Calculated properties

Crystal & Space group & Functional & Result \\
\hline
Bi$_{2}$MnCa & P4/nmm, #129 & r2SCAN+rVV10 & Im ε$_{inter}$ at ħω = 3 eV 12; Im ε$_{inter}$ at ħω = 5 eV 7.9 \\
Au2BiAs & R-3m & r2SCAN & Im ε$_{inter}$ at ħω = 0.5 eV 61; Im ε$_{inter}$ at ħω = 0.75 eV 79; Im ε$_{inter}$ at ħω = 1 eV 88; Im ε$_{inter}$ at ħω = 1.25 eV 50; Im ε$_{inter}$ at ħω = 1.5 eV 37; Im ε$_{inter}$ at ħω = 2 eV 24 \\
Sb$_{2}$S & P-3m1, #164 & r2SCAN+rVV10 & Im ε$_{inter}$ at ħω = 0.5 eV 27; Im ε$_{inter}$ at ħω = 0.75 eV 21; Im ε$_{inter}$ at ħω = 1 eV 16; Im ε$_{inter}$ at ħω = 1.25 eV 14; Im ε$_{inter}$ at ħω = 1.5 eV 13; Im ε$_{inter}$ at ħω = 2 eV 27 \\
Ti$_{4}$GeAsN$_{2}$ & P-6m2, #187 & r2SCAN & Im ε$_{inter}$ at ħω = 3 eV 14; Im ε$_{inter}$ at ħω = 5 eV 8.9 \\
In$_{2}$RhNiMg$_{2}$Li$_{2}$ & P-4m2, #115 & r2SCAN & Im ε$_{inter}$ at ħω = 0.5 eV 66; Im ε$_{inter}$ at ħω = 0.75 eV 27; Im ε$_{inter}$ at ħω = 1 eV 13; Im ε$_{inter}$ at ħω = 1.25 eV 8.1; Im ε$_{inter}$ at ħω = 1.5 eV 9.2; Im ε$_{inter}$ at ħω = 2 eV 8.9 \\
Zr$_{2}$CN & C2/c, #15 & r2SCAN & Im ε$_{inter}$ at ħω = 3 eV 4.5; Im ε$_{inter}$ at ħω = 5 eV 9.3 \\
Pt$_{2}$Ti$_{2}$Y & I4/mmm, #139 & r2SCAN & Im ε$_{inter}$ at ħω = 0.5 eV 29; Im ε$_{inter}$ at ħω = 0.75 eV 32; Im ε$_{inter}$ at ħω = 1 eV 24; Im ε$_{inter}$ at ħω = 1.25 eV 23; Im ε$_{inter}$ at ħω = 1.5 eV 19; Im ε$_{inter}$ at ħω = 2 eV 20 \\
PtLaSi$_{3}$ & I4mm, #107 & r2SCAN & Im ε$_{inter}$ at ħω = 3 eV 20; Im ε$_{inter}$ at ħω = 5 eV 8.6 \\
Rh$_{2}$Sr$_{2}$As$_{2}$N & C2/m, #12 & r2SCAN & Im ε$_{inter}$ at ħω = 3 eV 6.4; Im ε$_{inter}$ at ħω = 5 eV 6.0 \\
Zn$_{2}$IrSc & I4/mmm, #139 & r2SCAN & Im ε$_{inter}$ at ħω = 0.5 eV 4.3; Im ε$_{inter}$ at ħω = 0.75 eV 2.0; Im ε$_{inter}$ at ħω = 1 eV 1.8; Im ε$_{inter}$ at ħω = 1.25 eV 3.2; Im ε$_{inter}$ at ħω = 1.5 eV 7.4; Im ε$_{inter}$ at ħω = 2 eV 14 \\
Ni$_{3}$As & I-4, #82 & r2SCAN & Im ε$_{inter}$ at ħω = 3 eV 11; Im ε$_{inter}$ at ħω = 5 eV 6.9 \\
LaBaI$_{4}$ & C2/c, #15 & r2SCAN+rVV10 & Im ε$_{inter}$ at ħω = 0.5 eV 1.1; Im ε$_{inter}$ at ħω = 0.75 eV 0.78; Im ε$_{inter}$ at ħω = 1 eV 0.69; Im ε$_{inter}$ at ħω = 1.25 eV 1.3; Im ε$_{inter}$ at ħω = 1.5 eV 2.5; Im ε$_{inter}$ at ħω = 2 eV 1.4 \\
GaAuSc$_{2}$ & P4/mmm, #123 & r2SCAN & Im ε$_{inter}$ at ħω = 0.5 eV 31; Im ε$_{inter}$ at ħω = 0.75 eV 27; Im ε$_{inter}$ at ħω = 1 eV 26; Im ε$_{inter}$ at ħω = 1.25 eV 31; Im ε$_{inter}$ at ħω = 1.5 eV 26; Im ε$_{inter}$ at ħω = 2 eV 16 \\
Mg$_{2}$SrSi & P4/nmm, #129 & r2SCAN & Im ε$_{inter}$ at ħω = 3 eV 10; Im ε$_{inter}$ at ħω = 5 eV 4.6 \\
CsCl-type GdAg & Pm-3m & r2SCAN & Im ε$_{inter}$ at ħω = 3 eV 7.0; Im ε$_{inter}$ at ħω = 5 eV 6.7 \\
AlAu$_{8}$ & I4/mmm, #139 & r2SCAN & Im ε$_{inter}$ at ħω = 0.5 eV 118; Im ε$_{inter}$ at ħω = 0.75 eV 38; Im ε$_{inter}$ at ħω = 1 eV 15; Im ε$_{inter}$ at ħω = 1.25 eV 8.3; Im ε$_{inter}$ at ħω = 1.5 eV 5.8; Im ε$_{inter}$ at ħω = 2 eV 3.6 \\